DFT results

1. α-cristobalite SiO₂(101) with a single-silanol density of 4.9 nm⁻², reaction O-Mg(C5H5)* + H2 → O-MgH* + CpH (co-reactant's ligand exchange; following O-H* + MgCp2 → O-Mg(C5H5)* + CpH; the grafted Mg is bonded to one O and one OH of the surface), 1.63 nm² cell: transition-state theory on r2SCAN+rVV10 (remark: this method missed its lab check on barriers; the products lie above the transition state) log_10 r for barrier crossing from the gas phase (r in s⁻¹ per unoccupied site, p = 1 Torr, T = 100 °C) -11.0, log_10 r for barrier crossing from the gas phase (r in s⁻¹ per unoccupied site, p = 1 Torr, T = 200 °C) -7.9, log_10 r for barrier crossing from the gas phase (r in s⁻¹ per unoccupied site, p = 1 Torr, T = 300 °C) -5.9, log_10 r for barrier crossing from the gas phase (r in s⁻¹ per unoccupied site, p = 1 Torr, T = 400 °C) -4.5
2. amorphous multicomponent oxide with In, Ga and Zn cations in a mole ratio of 5:1:6, In atom (bonded to 5 O; 2.18 Å from the defect) at an O vacancy (charge +2; the missing O was bonded to 2 In and 2 Zn; nearest metals In at 2.2 Å, Zn at 2.5 Å, Zn at 2.5 Å, Zn at 2.9 Å and Zn at 3.2 Å): DFT (r2SCAN) (remark: not checked against measurements; a learned potential made the glass; includes a lasting rearrangement of the glass; without the cell's charged background, about 0.2 eV higher per unit of positive charge; with the core hole its sign may differ) In 1s BE shift (initial state only) vs. mean In BE of the defect-free film 0.56 eV, initial-state contribution to the In 1s binding energy shift, referenced to the same atom with no defect present 0.39 eV
3. alpha-aluminum(III) oxide in R3̄c, oxygen-germanium pair (Oᵢ–Ge_Al), charge 0, spin 1/2, about C1 symmetry, nucleus: Ge with 6 O at 1.83 to 2.03 Å, part of the defect, 2.77 Å from the atom with the most spin: DD-PBE0 on HSE06 geometries (remark: this charge is never the stable one; the isotropic part lacks core polarization) a_iso(⁷³Ge) 8.90 MHz, ⁷³Ge axial hyperfine parameter b (defined by A∥ = a + 2b) 0.24 MHz
4. conversion of aqueous [Zn(H₂O)₆]²⁺ to [Zn(C₆H₈N₃O₂)(H₂O)₃]⁺ with uptake of one C₆H₈N₃O₂⁻ and loss of 3 H₂O, ligand, in any protonation state: L-histidinate: PBE0-D3(BJ)/SMD//B3LYP-D4 with 12 explicit outer waters (remark: the same calculation in ωB97M-V/SMD missed its lab check; the method's mean absolute error on like measurements is 3.3 log units) log10 of the stability constant at 25 °C 12.0
5. unmodified ZrO₂(001) in the monoclinic phase, ordered monolayer of the carboxylic acid C11H5F17O2 (R-COOH → RCOO* + H*, R = 1H,1H,2H,2H-perfluorodecyl, H* on a surface anion), 1.86 molecules per nm², 1 per cell: rev-vdW-DF2 (remark: this kind of calculation missed its lab check; such tilts were far too large; includes a rearrangement of the surface) polar angle of the tail axis measured from the substrate normal 64 °
6. AlSb (aluminium antimonide), niobium-for-aluminum substitution (NbAl): hybrid DFT (HSE06) (remark: spin-orbit coupling matters here, and is left out; less sure for a partly filled d or f shell; a charge may not be stable) (1+/0) charge transition level above the VBM 0.07 eV, (1+/0) charge transition level below the CBM 1.68 eV, (1−/2−) charge transition level above the VBM 1.67 eV, (1−/2−) charge transition level below the CBM 0.09 eV
7. bare β-Si3N4(10-10), C atom (in C6H17HfN3; bonded to 3 H and N; 3.3 Å above the adsorbate-free surface's top heavy atom; one of 2 alike) of reacted Hf(NMe2)4 (split into C6H17HfN3 (on N and Si), H (on N) and C2H6N (on Si)), coverage 0.76 per nm²: PBEsol ΔSCF on r2SCAN+rVV10 geometries (remark: not checked against measurements; other products may be lower) C 1s binding-energy shift relative to gas-phase Hf(NMe2)4 (C bonded to 3 H and N), averaged over 8 atoms of this kind 0.62 eV
8. Ru(cyclo[CH2CHCHCHCHCH]) adsorbed on Ru(0001) precovered with 3.9 CO per nm², 1.02 nm² cell: rev-vdW-DF2 shortest adsorbate-surface Ru-Ru bond length 2.46 Å, max. Ru-C bond length (adsorbate) 2.27 Å, max. C-C bond length (adsorbate) 1.51 Å